First-principles data

HZO (HfZrO4) (Pc, monoclinic), Y–F complex (Y_Zr–F_O), polar orthorhombic phase, Hf and Zr in alternate (001) planes, charge -1, spin 1/2, on the O site with 1 Hf and 2 Zr at a mean 2.11 Å, about C1 symmetry, nucleus: Zr with 7 O at 2.07 to 2.22 Å, 3.33 Å from the atom with the most spin; HSE06 (remark: hardly checked against measurements for such a metal; this charge is never the stable one; the orbital term is left out, and may be large; the isotropic part lacks core polarization); ⁹¹Zr dipolar hyperfine term T (A∥ = a_iso + 2T): -2.94 MHz
monoclinic zirconia (P2_1/c, monoclinic), vacancy–La complex (Va_O–La_Zr), charge 0, spin 1/2, on the O site with 3 Zr at a mean 2.09 Å, about C1 symmetry, nucleus: Zr with 6 O at 2.07 to 2.17 Å, 3.6 Å from the atom with the most spin; DD-PBE0 on HSE06 geometries (remark: hardly checked against measurements for such a metal; the orbital term is left out, and may be large; the isotropic part lacks core polarization); ⁹¹Zr dipolar hyperfine term T (A∥ = a_iso + 2T): -13.0 MHz